Relaxed structures from a DFT study of Mg on Al's site next to Zr on Al's site in Al2O3 (R-3c)

They can include metastable forms and reference structures, such as a clean host or a free molecule. Learned potentials proposed many of the starting structures, and made any amorphous part.

A periodic cell (Al74MgO114Zr, charge +1, net moment 1 μB), relaxed in HSE06:
190
Lattice="4.7529 10.9763 -4.3267 7.1293 -9.6043 -4.3267 -11.8822 -1.372 -4.3267" pbc="T T T"
O -0.73 -1.486 -11.902
O 1.649 0.113 -11.896
O -0.92 1.373 -11.899
Al -0.005 -0.001 -11.069
Al 0 -2.747 -10.582
Al -2.372 1.371 -10.583
Al 2.372 1.375 -10.584
O 0.711 -1.259 -9.75
O 5.483 1.265 -9.751
O -1.651 -5.374 -9.73
O -3.834 -4.108 -9.719
O 0.924 -4.117 -9.735
O -1.645 -2.86 -9.737
O 3.103 -2.829 -9.709
O -4.005 -1.265 -9.742
O 5.475 -1.254 -9.722
O -1.457 -0.002 -9.74
O 3.297 -0.001 -9.738
O -4.017 1.257 -9.74
O 0.727 1.264 -9.734
O -1.654 2.854 -9.745
O 3.099 2.859 -9.739
O -3.832 4.109 -9.732
O 0.922 4.118 -9.732
O -1.655 5.378 -9.728
Al -4.759 -5.48 -8.873
Al 0.003 -5.492 -8.894
Al -2.37 -1.381 -8.895
Al 7.136 -1.359 -8.891
Al 2.336 -1.348 -8.932
Al -4.743 2.732 -8.892
Al 4.748 2.746 -8.918
Al -0.012 2.751 -8.918
Al -2.377 6.864 -8.893
Al -4.754 -8.229 -8.399
Al -2.382 -4.12 -8.409
Al 2.375 -4.124 -8.411
Al -4.731 -0.001 -8.413
Al -0.021 -0.002 -8.429
Al 4.78 0.023 -8.444
Al 9.511 0.003 -8.42
Al -2.389 4.119 -8.418
Al 2.375 4.12 -8.432
Al -4.758 8.234 -8.412
O -0.924 -9.602 -7.572
O -3.103 -8.344 -7.57
O -0.728 -6.751 -7.573
O -5.484 -6.75 -7.556
O -3.299 -5.485 -7.562
O 1.454 -5.49 -7.57
O -5.483 -4.234 -7.556
O -0.733 -4.24 -7.576
O 4.017 -4.211 -7.559
O -3.094 -2.638 -7.567
O 1.631 -2.645 -7.585
O 6.379 -2.607 -7.555
O -5.622 -1.395 -7.572
O -0.923 -1.377 -7.579
O 8.583 -1.366 -7.575
O -3.098 -0.118 -7.573
O 1.635 -0.139 -7.601
O 6.409 -0.107 -7.577
O -5.46 1.486 -7.573
O -0.747 1.48 -7.592
O 4.034 1.479 -7.62
O 8.788 1.483 -7.579
O -3.294 2.744 -7.571
O 6.222 2.733 -7.581
O 1.459 2.754 -7.559
O -5.451 4.009 -7.561
O -0.745 3.999 -7.595
O 4.018 4.013 -7.553
O 8.779 4 -7.575
O -7.851 5.604 -7.568
O -3.107 5.609 -7.565
O -5.668 6.86 -7.559
O -0.931 6.873 -7.571
O -3.108 8.127 -7.57
O 3.848 -1.334 -7.517
O 1.645 5.585 -7.54
Al 2.369 1.34 -6.778
Al -0.05 5.496 -6.75
Al 4.781 5.516 -6.753
Al -7.129 -6.869 -6.729
Al -2.378 -6.859 -6.738
Al 2.377 -6.862 -6.734
Al -4.736 -2.755 -6.724
Al -0.039 -2.764 -6.736
Al 4.764 -2.76 -6.677
Al 9.505 -2.723 -6.717
Al -7.094 1.359 -6.714
Al -2.398 1.362 -6.731
Al 7.16 1.356 -6.733
Al -4.746 5.496 -6.721
Al -2.377 9.613 -6.746
Al 2.378 -9.599 -6.255
Al 0.001 -5.494 -6.252
Al 2.301 -1.494 -6.284
Al -0.058 2.682 -6.299
Al 4.833 2.711 -6.301
Al 2.358 6.929 -6.287
Al -4.761 -5.491 -6.241
Al 4.739 -5.488 -6.244
Al -7.118 -1.367 -6.236
Al -2.378 -1.369 -6.249
Al 7.137 -1.37 -6.242
Al -4.742 2.748 -6.243
Al -9.529 2.752 -6.193
Al -2.393 6.88 -6.248
Al 7.15 6.859 -6.246
O 3.241 -0.062 -5.616
O 0.934 1.342 -5.464
O 3.22 2.459 -5.484
O 3.106 -8.121 -5.41
O 0.917 -6.862 -5.406
O 5.666 -6.857 -5.406
O -1.651 -5.603 -5.406
O 3.099 -5.607 -5.408
O 7.839 -5.589 -5.368
O -8.771 -4.003 -5.41
O -4.026 -4.012 -5.397
O 0.724 -4.009 -5.415
O 5.476 -4.01 -5.393
O 3.288 -2.773 -5.411
O -6.207 -2.744 -5.408
O -1.462 -2.749 -5.421
O -8.781 -1.483 -5.415
O -4.019 -1.487 -5.401
O 0.711 -1.499 -5.417
O 5.5 -1.502 -5.386
O -6.387 0.111 -5.387
O -1.647 0.112 -5.414
O 5.713 1.349 -5.421
O -8.578 1.368 -5.412
O -3.833 1.37 -5.409
O -6.388 2.63 -5.4
O -1.667 2.625 -5.414
O -4.023 4.239 -5.402
O 0.55 4.213 -5.442
O 5.469 4.227 -5.404
O -1.493 5.519 -5.397
O 3.37 5.637 -5.436
O 0.721 6.737 -5.403
O 5.519 6.759 -5.398
O 3.102 8.361 -5.411
O 0.92 9.607 -5.414
Zr 2.383 4.072 -4.713
Al 4.756 -8.234 -4.57
Al -2.373 -4.115 -4.581
Al 2.367 -4.134 -4.56
Al -9.509 -0.003 -4.57
Al -4.745 0.001 -4.563
Al 0.006 0 -4.566
Al -2.382 4.117 -4.565
Al 4.751 8.238 -4.567
Al 4.838 -0.011 -4.522
Al 2.387 -6.869 -4.095
Al 4.75 -2.754 -4.062
Al -4.757 -2.738 -4.091
Al -0.003 -2.738 -4.087
Al -7.124 1.37 -4.081
Al -2.372 1.373 -4.089
Al -0.072 5.534 -4.057
Al 4.828 5.532 -4.063
Mg 2.362 1.331 -3.924
O -0.924 -4.108 -3.266
O -0.765 -1.274 -3.256
O 4.02 -1.26 -3.258
O -0.718 1.268 -3.255
O 1.659 -5.39 -3.248
O 3.832 -4.124 -3.238
O -3.112 -2.852 -3.247
O 1.647 -2.882 -3.245
O -5.479 -1.262 -3.242
O 1.39 -0.13 -3.232
O -3.301 0.009 -3.247
O 4.151 1.228 -3.231
O -5.479 1.262 -3.239
O -3.106 2.861 -3.248
O -0.941 4.13 -3.235
O 3.888 4.147 -3.209
O 1.597 5.436 -3.214
O 1.604 2.93 -3.148
Al -2.383 -1.352 -2.409
Al 2.371 -1.4 -2.395
Al -0.034 2.748 -2.37
Al 0.004 -0.023 -1.927
O 0.92 -1.385 -1.059
O -1.649 -0.106 -1.088
O 0.722 1.477 -1.079

A periodic cell (Al74MgO114Zr), relaxed in HSE06:
190
Lattice="4.7529 10.9763 -4.3267 7.1293 -9.6043 -4.3267 -11.8822 -1.372 -4.3267" pbc="T T T"
O -0.731 -1.485 -11.894
O 1.648 0.112 -11.895
O -0.921 1.372 -11.896
Al -0.001 -0.002 -11.06
Al 0.006 -2.743 -10.572
Al -2.371 1.371 -10.581
Al 2.376 1.368 -10.579
O 5.486 1.259 -9.75
O -1.655 -5.372 -9.723
O -3.837 -4.102 -9.716
O 0.918 -4.121 -9.732
O -1.645 -2.857 -9.733
O 3.092 -2.854 -9.739
O -4.008 -1.266 -9.743
O 0.726 -1.26 -9.738
O 5.486 -1.255 -9.742
O -1.454 -0.003 -9.74
O 3.298 -0.004 -9.746
O -4.015 1.257 -9.741
O 0.728 1.263 -9.736
O -1.651 2.856 -9.747
O 3.101 2.857 -9.739
O -3.831 4.11 -9.737
O 0.922 4.117 -9.732
O -1.654 5.379 -9.735
Al -4.764 -5.477 -8.879
Al 0.002 -5.491 -8.889
Al -2.371 -1.374 -8.892
Al 2.375 -1.37 -8.896
Al 7.131 -1.357 -8.892
Al -4.741 2.73 -8.894
Al -0.005 2.747 -8.912
Al 4.75 2.732 -8.917
Al -2.379 6.865 -8.897
Al -4.753 -8.23 -8.4
Al -2.378 -4.116 -8.402
Al 2.371 -4.116 -8.408
Al -4.754 -0.014 -8.414
Al -0.001 -0.005 -8.421
Al 4.754 -0.011 -8.423
Al 9.51 0.003 -8.417
Al -2.388 4.118 -8.424
Al 2.378 4.109 -8.422
Al -4.759 8.233 -8.412
O -0.923 -9.604 -7.57
O -3.104 -8.344 -7.567
O -5.483 -6.749 -7.56
O -0.728 -6.75 -7.569
O -3.298 -5.485 -7.561
O 1.454 -5.489 -7.569
O -5.483 -4.233 -7.564
O -0.728 -4.232 -7.569
O 4.016 -4.227 -7.566
O -3.095 -2.636 -7.566
O 1.643 -2.64 -7.573
O 6.38 -2.607 -7.561
O -5.638 -1.399 -7.579
O -0.921 -1.373 -7.577
O 3.831 -1.392 -7.6
O 8.582 -1.365 -7.574
O -3.106 -0.119 -7.576
O 1.643 -0.125 -7.589
O 6.406 -0.11 -7.579
O -5.462 1.488 -7.573
O -0.753 1.48 -7.599
O 4.042 1.476 -7.615
O 8.786 1.483 -7.578
O -3.295 2.743 -7.576
O 1.463 2.748 -7.552
O 6.23 2.737 -7.584
O -5.453 4.01 -7.563
O -0.745 4.001 -7.598
O 4.031 4.018 -7.568
O 8.78 4.003 -7.577
O -7.854 5.603 -7.566
O -3.105 5.604 -7.574
O -5.673 6.858 -7.56
O -0.93 6.869 -7.577
O -3.107 8.124 -7.573
O 1.646 5.584 -7.541
Al -0.049 5.497 -6.751
Al 4.781 5.516 -6.753
Al -7.129 -6.864 -6.734
Al -2.377 -6.861 -6.733
Al 2.377 -6.86 -6.733
Al -4.745 -2.749 -6.733
Al -0.004 -2.745 -6.731
Al 4.736 -2.737 -6.72
Al 9.501 -2.719 -6.712
Al 2.394 1.314 -6.711
Al -7.098 1.359 -6.711
Al -2.4 1.359 -6.735
Al 7.155 1.355 -6.732
Al -4.744 5.496 -6.72
Al -2.375 9.609 -6.737
Al 2.375 -9.599 -6.254
Al -7.117 -1.365 -6.259
Al 2.374 -1.395 -6.255
Al -0.062 2.686 -6.302
Al 4.836 2.719 -6.308
Al -2.397 6.879 -6.251
Al 2.36 6.923 -6.285
Al 7.148 6.863 -6.251
Al -4.758 -5.49 -6.246
Al 0.001 -5.489 -6.249
Al 4.743 -5.48 -6.247
Al -2.374 -1.373 -6.249
Al 7.122 -1.369 -6.24
Al -9.527 2.748 -6.188
Al -4.746 2.746 -6.246
O 3.138 0.039 -5.469
O 0.892 1.382 -5.452
O 3.234 2.519 -5.497
O 3.107 -8.12 -5.41
O 0.919 -6.864 -5.408
O 5.665 -6.854 -5.404
O -1.651 -5.603 -5.406
O 3.1 -5.602 -5.409
O 7.84 -5.589 -5.369
O -8.775 -4.005 -5.407
O -4.024 -4.012 -5.401
O 0.726 -4.009 -5.409
O 5.477 -4.003 -5.404
O 3.294 -2.76 -5.41
O -6.205 -2.743 -5.409
O -1.46 -2.749 -5.419
O -8.781 -1.484 -5.411
O -4.018 -1.488 -5.403
O 0.718 -1.491 -5.415
O 5.48 -1.488 -5.404
O -6.386 0.111 -5.382
O -1.651 0.113 -5.414
O -8.578 1.373 -5.398
O -3.837 1.367 -5.411
O 5.71 1.357 -5.424
O -6.389 2.631 -5.397
O -1.679 2.629 -5.42
O -4.029 4.23 -5.405
O 0.541 4.225 -5.444
O 5.478 4.232 -5.407
O -1.499 5.52 -5.399
O 3.368 5.626 -5.435
O 0.721 6.739 -5.404
O 5.517 6.76 -5.398
O 3.1 8.359 -5.407
O 0.921 9.608 -5.414
Zr 2.365 4.064 -4.692
Al 4.755 -8.232 -4.569
Al -2.37 -4.116 -4.581
Al 2.372 -4.119 -4.566
Al -9.509 -0.005 -4.57
Al -4.748 -0.002 -4.563
Al 0.01 0.009 -4.565
Al 4.744 0.007 -4.573
Al -2.39 4.115 -4.567
Al 4.751 8.236 -4.56
Al 2.385 -6.863 -4.098
Al -4.759 -2.738 -4.096
Al -0.002 -2.728 -4.091
Al 4.748 -2.737 -4.082
Al -7.124 1.368 -4.079
Al -2.375 1.373 -4.092
Al -0.078 5.535 -4.058
Al 4.823 5.529 -4.065
Mg 2.385 1.268 -3.989
O -0.923 -4.105 -3.264
O -0.776 -1.277 -3.254
O 1.66 -5.384 -3.249
O 3.834 -4.119 -3.243
O -3.115 -2.854 -3.246
O 1.646 -2.877 -3.242
O -5.477 -1.262 -3.245
O 4.019 -1.265 -3.242
O 1.363 -0.12 -3.201
O -3.304 0.008 -3.247
O 4.151 1.247 -3.212
O -5.479 1.263 -3.237
O -0.734 1.268 -3.247
O -3.108 2.856 -3.248
O -0.938 4.125 -3.238
O 3.887 4.155 -3.198
O 1.589 5.437 -3.202
O 1.617 2.904 -3.143
Al -2.387 -1.354 -2.407
Al 2.368 -1.391 -2.396
Al -0.028 2.74 -2.374
Al 0 -0.024 -1.923
O 0.915 -1.388 -1.05
O -1.651 -0.107 -1.083
O 0.716 1.478 -1.068

A periodic cell (Al74MgO114Zr, charge -1, net moment 1 μB), relaxed in HSE06:
190
Lattice="4.7529 10.9763 -4.3267 7.1293 -9.6043 -4.3267 -11.8822 -1.372 -4.3267" pbc="T T T"
O -0.73 -1.479 -11.894
O 1.649 0.112 -11.891
O -0.924 1.375 -11.89
Al -0.001 0 -11.057
Al 0.003 -2.743 -10.576
Al -2.372 1.372 -10.578
Al 2.376 1.369 -10.577
O 3.297 -0.008 -9.75
O 5.489 1.259 -9.755
O -1.661 -5.374 -9.714
O -3.838 -4.099 -9.709
O 0.915 -4.122 -9.732
O -1.645 -2.856 -9.732
O 3.084 -2.853 -9.743
O -4.005 -1.268 -9.744
O 0.723 -1.259 -9.738
O 5.484 -1.253 -9.745
O -1.455 -0.001 -9.737
O -4.015 1.258 -9.739
O 0.727 1.264 -9.732
O -1.65 2.855 -9.748
O 3.101 2.857 -9.738
O -3.825 4.109 -9.74
O 0.922 4.118 -9.73
O -1.654 5.382 -9.738
Al -4.762 -5.479 -8.879
Al -0.003 -5.495 -8.893
Al -2.37 -1.375 -8.893
Al 2.373 -1.37 -8.898
Al 7.133 -1.369 -8.893
Al -4.749 2.736 -8.891
Al 4.748 2.729 -8.916
Al -0.005 2.751 -8.896
Al -2.375 6.867 -8.896
Al -4.751 -8.228 -8.399
Al -2.378 -4.12 -8.405
Al 2.368 -4.118 -8.413
Al -4.753 -0.013 -8.415
Al -0.001 0.002 -8.417
Al 4.758 -0.017 -8.429
Al 9.512 0.001 -8.418
Al -2.39 4.119 -8.425
Al 2.379 4.113 -8.406
Al -4.759 8.235 -8.414
O -0.922 -9.605 -7.566
O -3.104 -8.344 -7.559
O -5.485 -6.749 -7.555
O -0.728 -6.75 -7.564
O -3.299 -5.483 -7.554
O 1.453 -5.489 -7.567
O -5.483 -4.232 -7.564
O -0.728 -4.231 -7.57
O 4.007 -4.228 -7.562
O -3.094 -2.635 -7.567
O 1.64 -2.64 -7.575
O 6.39 -2.62 -7.566
O -5.635 -1.4 -7.58
O -0.92 -1.37 -7.578
O 3.834 -1.399 -7.605
O 8.586 -1.365 -7.571
O -3.104 -0.117 -7.576
O 1.647 -0.127 -7.592
O 6.408 -0.116 -7.58
O -5.459 1.485 -7.569
O -0.751 1.483 -7.593
O 4.049 1.465 -7.636
O 8.786 1.482 -7.576
O -3.297 2.744 -7.576
O 1.46 2.749 -7.553
O 6.233 2.733 -7.585
O -5.457 4.011 -7.569
O -0.754 4.003 -7.611
O 4.039 4.02 -7.572
O 8.777 4.003 -7.575
O -7.85 5.616 -7.561
O -3.112 5.606 -7.581
O 1.649 5.598 -7.557
O -5.67 6.866 -7.557
O -0.929 6.865 -7.578
O -3.106 8.126 -7.575
O -7.958 2.801 -7.47
Al -7.128 -6.865 -6.732
Al -2.377 -6.86 -6.725
Al 2.374 -6.861 -6.733
Al -4.743 -2.749 -6.732
Al -0.006 -2.745 -6.732
Al 4.745 -2.743 -6.728
Al 9.502 -2.732 -6.715
Al 2.4 1.313 -6.709
Al -7.102 1.366 -6.709
Al -2.394 1.364 -6.733
Al 7.155 1.351 -6.731
Al -4.75 5.493 -6.727
Al -0.041 5.487 -6.74
Al 4.775 5.534 -6.744
Al -2.373 9.609 -6.737
Al 2.378 -9.602 -6.254
Al 4.742 -5.481 -6.25
Al -7.115 -1.363 -6.261
Al -2.374 -1.371 -6.25
Al 2.375 -1.402 -6.257
Al -0.051 2.71 -6.272
Al 4.836 2.718 -6.31
Al -2.4 6.878 -6.252
Al 2.366 6.904 -6.271
Al 7.158 6.869 -6.252
Al -4.756 -5.49 -6.243
Al 0.001 -5.488 -6.25
Al 7.125 -1.375 -6.244
Al -9.533 2.736 -6.217
Al -4.749 2.746 -6.246
O 3.135 0.018 -5.467
O 0.884 1.37 -5.457
O 3.254 2.461 -5.532
O 0.483 4.248 -5.455
O 3.43 5.702 -5.455
O 3.107 -8.121 -5.409
O 0.92 -6.865 -5.408
O 5.659 -6.854 -5.4
O -1.649 -5.603 -5.408
O 3.1 -5.604 -5.407
O 7.836 -5.588 -5.352
O -8.766 -3.996 -5.411
O -4.023 -4.008 -5.403
O 0.731 -4.007 -5.417
O 5.477 -4.003 -5.402
O 3.297 -2.765 -5.413
O -6.203 -2.742 -5.409
O -1.46 -2.745 -5.427
O -8.78 -1.48 -5.41
O -4.018 -1.487 -5.403
O 0.718 -1.492 -5.418
O 5.482 -1.489 -5.407
O -6.385 0.108 -5.38
O -1.653 0.111 -5.412
O -8.574 1.37 -5.383
O -3.84 1.364 -5.41
O 5.718 1.352 -5.428
O -6.377 2.627 -5.378
O -1.69 2.625 -5.418
O -4.032 4.231 -5.406
O 5.485 4.228 -5.41
O -1.526 5.535 -5.395
O 0.719 6.752 -5.41
O 5.555 6.78 -5.396
O 3.103 8.372 -5.41
O 0.919 9.608 -5.411
Zr 2.419 4.04 -4.697
Al 4.754 -8.231 -4.566
Al -2.366 -4.114 -4.574
Al 2.372 -4.119 -4.567
Al -9.512 -0.002 -4.57
Al -4.748 -0.004 -4.562
Al 0.012 0.014 -4.565
Al 4.738 0.01 -4.577
Al -2.387 4.122 -4.568
Al 4.755 8.23 -4.565
Al 2.382 -6.861 -4.095
Al -4.754 -2.744 -4.092
Al 0.002 -2.723 -4.097
Al 4.75 -2.737 -4.087
Al -7.126 1.367 -4.079
Al -2.379 1.373 -4.092
Al -0.046 5.504 -4.079
Al 4.792 5.521 -4.078
Mg 2.378 1.302 -3.989
O 1.661 -5.38 -3.251
O -0.912 -4.092 -3.29
O 1.653 -2.869 -3.251
O -0.772 -1.274 -3.256
O 3.838 -4.118 -3.244
O -3.112 -2.852 -3.246
O -5.476 -1.265 -3.246
O 4.023 -1.265 -3.242
O 1.366 -0.112 -3.201
O -3.304 0.005 -3.246
O 4.153 1.246 -3.211
O -5.48 1.259 -3.234
O -0.745 1.263 -3.242
O -3.116 2.854 -3.247
O -0.953 4.126 -3.23
O 1.593 5.433 -3.189
O 1.585 2.878 -3.096
Al -2.383 -1.36 -2.406
Al 2.369 -1.384 -2.401
Al -0.035 2.74 -2.374
Al 0 -0.02 -1.922
O 0.917 -1.385 -1.051
O -1.653 -0.104 -1.081
O 0.704 1.469 -1.046

A periodic cell (Al74MgO114Zr, charge +1, net moment 1 μB), relaxed in DD-r2SCAN (32.2% exact exchange):
190
Lattice="4.7188 10.8976 -4.2966 7.0782 -9.5354 -4.2966 -11.797 -1.3622 -4.2966" pbc="T T T"
O -0.723 -1.473 -11.818
O 1.637 0.112 -11.813
O -0.912 1.363 -11.816
Al -0.003 -0.001 -10.989
Al 0.004 -2.726 -10.507
Al -2.355 1.36 -10.511
Al 2.357 1.362 -10.51
O -1.641 -5.335 -9.662
O -3.809 -4.075 -9.651
O 0.913 -4.093 -9.671
O -1.631 -2.838 -9.669
O 3.075 -2.824 -9.661
O -3.977 -1.257 -9.673
O 0.715 -1.25 -9.678
O 5.439 -1.248 -9.661
O -1.445 -0.002 -9.672
O 3.273 -0.003 -9.673
O -3.989 1.248 -9.672
O 0.724 1.256 -9.664
O 5.441 1.251 -9.674
O -1.642 2.832 -9.679
O 3.078 2.834 -9.664
O -3.805 4.079 -9.668
O 0.914 4.089 -9.666
O -1.642 5.34 -9.664
Al 2.343 -1.352 -8.866
Al -0.013 2.732 -8.856
Al 4.714 2.717 -8.85
Al 0.001 -5.454 -8.832
Al -4.727 -5.438 -8.814
Al -2.351 -1.371 -8.832
Al 7.084 -1.348 -8.83
Al -4.709 2.714 -8.83
Al -2.359 6.813 -8.831
Al -2.365 -4.09 -8.351
Al 2.355 -4.102 -8.361
Al -4.688 0.004 -8.354
Al -0.013 -0.005 -8.37
Al 4.729 -0.006 -8.373
Al 9.444 0.004 -8.362
Al -2.373 4.089 -8.363
Al 2.359 4.094 -8.377
Al -4.723 8.175 -8.354
Al -4.72 -8.168 -8.341
O -0.916 -9.534 -7.517
O -3.082 -8.283 -7.516
O -5.446 -6.7 -7.506
O -0.725 -6.706 -7.518
O 1.443 -5.456 -7.518
O -3.276 -5.446 -7.509
O -5.444 -4.2 -7.508
O -0.73 -4.211 -7.522
O 3.984 -4.19 -7.512
O -3.07 -2.619 -7.513
O 1.609 -2.638 -7.542
O 6.332 -2.588 -7.505
O -5.571 -1.38 -7.509
O -0.913 -1.367 -7.527
O 3.796 -1.353 -7.493
O 8.522 -1.354 -7.522
O -3.072 -0.116 -7.52
O 1.629 -0.133 -7.537
O 6.358 -0.109 -7.522
O 3.994 1.445 -7.542
O -5.42 1.475 -7.519
O -0.739 1.469 -7.538
O 8.724 1.471 -7.525
O -3.269 2.722 -7.521
O 1.444 2.746 -7.506
O 6.172 2.709 -7.524
O -5.41 3.98 -7.511
O -0.742 3.972 -7.544
O 3.986 3.978 -7.496
O 8.714 3.971 -7.522
O 1.635 5.544 -7.485
O -7.795 5.565 -7.516
O -3.084 5.566 -7.519
O -5.628 6.812 -7.511
O -0.922 6.822 -7.52
O -3.085 8.069 -7.519
Al -7.078 -6.82 -6.684
Al -2.362 -6.81 -6.691
Al 2.361 -6.815 -6.685
Al -4.698 -2.737 -6.673
Al -0.038 -2.747 -6.691
Al 4.715 -2.73 -6.657
Al 9.437 -2.699 -6.67
Al 7.107 1.342 -6.686
Al -7.042 1.354 -6.662
Al -2.378 1.352 -6.683
Al 2.329 1.353 -6.733
Al -4.709 5.457 -6.677
Al -0.05 5.457 -6.703
Al 4.748 5.477 -6.705
Al -2.358 9.542 -6.692
Al 2.297 -1.497 -6.275
Al -0.067 2.669 -6.255
Al 2.359 -9.532 -6.208
Al -4.726 -5.452 -6.202
Al 0.002 -5.458 -6.209
Al 4.704 -5.445 -6.203
Al -7.066 -1.355 -6.176
Al -2.358 -1.359 -6.206
Al 7.081 -1.361 -6.201
Al -4.707 2.726 -6.201
Al 4.795 2.687 -6.249
Al -2.377 6.829 -6.208
Al 7.1 6.811 -6.205
Al 2.343 6.884 -6.245
Al -9.462 2.735 -6.149
O 3.201 -0.064 -5.514
O 3.082 -8.066 -5.369
O 0.908 -6.817 -5.365
O 5.624 -6.806 -5.368
O -1.638 -5.563 -5.368
O 3.076 -5.568 -5.37
O -8.705 -3.973 -5.374
O -3.994 -3.984 -5.36
O 0.719 -3.983 -5.377
O 5.436 -3.974 -5.362
O 3.263 -2.755 -5.377
O -6.159 -2.724 -5.367
O -1.448 -2.727 -5.383
O -8.717 -1.47 -5.374
O -3.986 -1.476 -5.361
O 0.721 -1.486 -5.386
O 5.449 -1.477 -5.354
O -1.63 0.111 -5.376
O 0.928 1.341 -5.425
O 5.668 1.335 -5.375
O -8.517 1.359 -5.372
O -3.805 1.357 -5.372
O 3.194 2.442 -5.44
O -6.341 2.611 -5.361
O -1.658 2.607 -5.376
O -3.995 4.201 -5.367
O 0.536 4.184 -5.404
O 5.429 4.195 -5.365
O -1.486 5.48 -5.36
O 3.353 5.607 -5.399
O 0.718 6.69 -5.367
O 5.484 6.713 -5.361
O 3.083 8.305 -5.375
O 0.914 9.539 -5.376
O 7.782 -5.546 -5.329
O -6.339 0.11 -5.344
Zr 2.364 4.055 -4.687
Al 4.722 -8.174 -4.538
Al -2.352 -4.083 -4.548
Al 2.351 -4.105 -4.529
Al -9.441 -0.001 -4.534
Al -4.707 0 -4.526
Al 0.013 0 -4.538
Al 4.829 -0.01 -4.453
Al -2.369 4.086 -4.532
Al 4.72 8.181 -4.535
Al 2.367 -6.822 -4.066
Al -4.722 -2.717 -4.06
Al 0.003 -2.717 -4.063
Al -2.352 1.362 -4.061
Al 4.715 -2.735 -4.047
Al -7.071 1.359 -4.049
Al -0.076 5.495 -4.029
Al 4.796 5.496 -4.034
Mg 2.347 1.344 -3.882
O 1.646 -5.353 -3.226
O -0.914 -4.077 -3.246
O 3.806 -4.095 -3.219
O 1.638 -2.859 -3.223
O -3.087 -2.829 -3.225
O -5.438 -1.253 -3.218
O -0.753 -1.263 -3.236
O 3.999 -1.252 -3.232
O 1.394 -0.125 -3.219
O -3.274 0.009 -3.224
O 4.124 1.221 -3.198
O -5.439 1.252 -3.213
O -0.709 1.259 -3.233
O -3.083 2.835 -3.224
O -0.935 4.101 -3.212
O 3.862 4.12 -3.185
O 1.582 5.402 -3.191
O 1.589 2.917 -3.123
Al 2.358 -1.39 -2.378
Al -2.362 -1.339 -2.391
Al -0.036 2.731 -2.352
Al 0.006 -0.02 -1.918
O 0.915 -1.372 -1.057
O -1.634 -0.102 -1.082
O 0.719 1.467 -1.073
